DFT results

Crystal & Case & Method & Remark & Result \\
\hline
P2$_1$/m HfS$_3$(001) deposited on Pnnm In$_4$Te$_3$(010) & - & r²SCAN+rVV10 with HSE06 band edges & - & valence offset (film less substrate) -1.96 eV; conduction offset (film less substrate) -0.49 eV \\
In replacing Si at the interface between Si(111) and SiO$_2$, graded interface structure & sheet concentration of 1.95×10¹⁴ atoms/cm² & HSE06 & an idealized interface; this method failed its lab check & segregation energy (from the interior of Si) -0.08 eV; potential step from the dopant (rise of SiO2's bands against Si's) -0.08 eV \\
AuIn$_2$/3C-SiC(001) Schottky contact & - & r²SCAN & - & interface energy 1.77 J/m² \\
K on ZnSe(110) & - & r²SCAN with HSE06 band edges & this method failed a lab check: a barrier's change between two contacts on one III–V crystal; this method failed a lab check: a barrier's change between two nitrides or other such compounds on Si or Ge & electron barrier -0.17 eV; hole barrier 2.46 eV \\
Ccce AuSn$_4$(001)/Cmcm CaPtO$_3$(011) stack & - & r²SCAN+rVV10 & this method failed a lab check: work of separation & work of separation 1.83 J/m² \\
P6/mmm BaAg$_5$(11-21)/Fd-3m La$_2$Hf$_2$O$_7$(110) stack & - & r²SCAN+rVV10 & - & shortest distance across 2.42 Å; interface dipole 0.71 eV \\
I4$_1$/amd MoB(001) contact to I4/mmm Ca$_4$As$_2$O(001) & - & r²SCAN+rVV10 with HSE06 band edges & this method failed a lab check: a barrier's change between two metals on one substrate & electron barrier 0.97 eV; hole barrier 0.88 eV \\
B replacing Si at the interface between Si(001) and SiO$_2$, graded interface structure & sheet concentration of 1.69×10¹⁴ atoms/cm² & r²SCAN & a nearly equal site gives another shift; energies inside the insulator are largely the cost of charging the slab; an idealized interface; this method failed its lab check & energy relative to the main interface site (in place of Si, in the interior of Si) 0.07 eV; energy relative to the main interface site (in place of Si, in the sixth atomic layer of Si) 0.12 eV; energy relative to the main interface site (in place of Si, in the third atomic layer of Si) 0.09 eV; energy relative to the main interface site (in place of Si, in the second atomic layer of Si) 0.00 eV; energy relative to the main interface site (in place of Si, in the first atomic layer of Si) 0.69 eV; energy relative to the main interface site (as an interstitial, in the interior of SiO2) 2.76 eV \\